GaHf2TaO8 (I-42m), (100) surface by DFT-PBEsol → surface energy 1.43 J m⁻²
ZnBeTe2 (P-4m2), (100) surface by r²SCAN+rVV10 → surface energy 0.50 J m⁻²
orthorhombic As1 In1 K1 Sb1 Zn1 (111) surface (Pnma) by r²SCAN+rVV10 → surface energy 0.61 J m⁻²
cubic Li1 Ti1 Zn2 (100) surface (Fm-3m) by DFT-PBEsol → surface energy 1.70 J m⁻²
monoclinic O4 Sc1 Y1 (001) surface (Cm) by r²SCAN+rVV10 (remark: may be polar) → surface energy 1.68 J m⁻²
trigonal Cu2 Te2 V1 (10-11) surface (P-3m1) by r²SCAN+rVV10 → surface energy 0.67 J m⁻²
cubic Ir1 P1 Te1 (100) surface (P213) by DFT-r2SCAN → surface energy 1.19 J m⁻²
tetragonal Ag4 Al8 Ca1 Si1 (113) surface (P4mm) by DFT-r2SCAN → surface energy 1.13 J m⁻²
trigonal Ba1 Ge1 La2 Te2 (01-13) surface (P-3m1) by DFT-r2SCAN → surface energy 0.56 J m⁻²
orthorhombic Hf1 Pb2 Se4 (010) surface (Pbam) by r²SCAN+rVV10 → surface energy 0.31 J m⁻²
tetragonal Ga2 Ge1 Se1 (102) surface (I-42d) by r²SCAN+rVV10 → surface energy 0.81 J m⁻²
tetragonal Ac2 O4 Sr1 (001) surface (I-42d) by DFT-r2SCAN → surface energy 0.97 J m⁻²
tetragonal Ag2 Ba1 Sn2 (101) surface (I4/mmm) by DFT-r2SCAN → surface energy 0.70 J m⁻²
monoclinic Se7 Ti1 (10-4) surface (P21/m) by r²SCAN+D4 → surface energy 0.23 J m⁻²
NiSb2O6 (P42/mnm), (101) surface by r²SCAN+U → surface energy 1.59 J m⁻²
rhombohedral Tc1 Ti3 Zr5 (01-12) surface (R3) by DFT-r2SCAN → surface energy 1.86 J m⁻²